DFT results

Calculations on Sr3RuC4 in C2/m, no. 12 with r2SCAN yield a resistivity times mean free path along worst axis of 208 ×10⁻¹⁶ Ω m².